Calculated properties

Within DFT-r2SCAN, Ga4CO4 (space group No. 36) is found to have a total (electronic + ionic) dielectric constant of 7.
Within DFT-r2SCAN, MgCu2SiS4 (space group I-42m) is found to have a total (electronic + ionic) dielectric constant of 8.
Within DFT-PBEsol, GaAl4P5 (space group No. 82) (+0.5% biaxial strain in the (110) plane) is found to have a total (electronic + ionic) dielectric constant of 11.
Within DFT-r2SCAN, Rb2PdS2 (space group No. 71) (+0.5% uniaxial strain along [100]) is found to have a total (electronic + ionic) dielectric constant of 8.
SrO2 (space group No. 63) (-2% uniaxial strain along [100]) was studied in GAM, where its total (electronic + ionic) dielectric constant equals 7.
Measurements on unstrained Sr2AlNbO6 (Fm-3m) find a static permittivity of 25 (ceramic, microwave frequency). cubic double perovskite Sr2AlNbO6 (+1.6% uniaxial strain along [110], other dimensions held) was studied in r²SCAN+D3(BJ)-ATM, where its total (electronic + ionic) dielectric constant equals 27.
Ir2SbAsSe2 (space group P21) was studied in DFT-r2SCAN, where its total (electronic + ionic) dielectric constant equals 20.
Within DFT-PBEsol, CdZn3SeTeS2 (space group No. 25) (remark: doubtful) is found to have a total (electronic + ionic) dielectric constant of 11.